First-principles data

YMoO4 (I41/amd) was studied in AM05, where its magnetic moment equals 0.2 μ_B/atom.

Within PET-OMAD-S (machine-learned potential), Mg$_2$La$_8$Ag$_4$ZnCu (P2/m) is found to have a formation energy of -0.3 eV/atom.

Neutral interstitial Al ($\mathrm{Al_{i}}$) in AgAl$_6$ (R$\bar{3}$m) (28-atom cell, Ag-rich) was studied in r²SCAN, where its formation energy E$_f$ equals 4.0 eV.

Within HSE, Ta$_2$VFe(110) (Fm$\bar{3}$m) (6.5 Å film) is found to have a workfunction of 4.8 eV.